First-principles data

## L12 FePt3 (Pm-3m)
HSE06 results
remark: not the ground state
mean density of states in a window of roughly ±0.4 eV centred on EF: 0.368 states/eV per atom
DOS spin polarization near EF: -16.14 %
largest local spin magnetic moment μ_spin: 3.865 μ_B
experiment: ordered moment = 3.3 μB (Cu3Au type, for Fe, 0 K, saturation moment)